{"formula": "NiMo", "sg": "Pm-3m", "xc": "DFT (PBE)", "remark": "without LO-TO splitting", "top optical phonon [cm-1]": 42}
{"formula": "magnesium germanium nitride", "sg": "No. 166", "case": "(0001) biaxial strain, ε = -2%", "xc": "DFT (PBEsol)", "remark": "without LO-TO splitting", "top optical phonon [cm-1]": 700}
{"formula": "Zr₂Fe₂AsI", "sg": "No. 160", "xc": "MACE-MPA-0 (machine-learned potential)", "remark": "without LO-TO splitting", "top optical phonon [cm-1]": 246}
{"formula": "ordered InSe₀.₅S₀.₅", "sg": "No. 160", "case": "(0001) biaxial strain, ε = +0.75%", "xc": "PBE+D3(BJ)", "remark": "without LO-TO splitting", "top optical phonon [cm-1]": 256}